Computed values

rhombohedral Ti4MoC5 (R-3m) by PET-MAD-S 1.6 (machine-learned potential) → formation energy -0.9 eV/atom
trigonal Ga4Te3Se (P-3m1), P-3m1 ordering, 17% unlike pairs by PBE+D3(BJ) → volume 29 Å³/atom
tetragonal Fe2CoPt2 (I4mm) by PBEsol → density 14.64 g/cm³, mean distance to the nearest neighbour 2.484 Å, lattice constant a 2.763 Å, lattice constant c 16.67 Å, mean distance from the Pt site to its 12 nearest neighbours 2.731 Å
tetragonal CsRbPdHgI6 (P4_2/mmc) by PBE → density 4.787 g/cm³, mean distance to the nearest neighbour 2.996 Å, lattice constant a 8.639 Å, lattice constant c 11.96 Å